| compound | space group | system | theory | WF [eV] |
|---|---|---|---|---|
| Ir4As3 (011) | Pnma | - | r²SCAN | 5.06 |
| NbCrAs2 | P-3m1 | (10-10) surface | r²SCAN | 4.94 |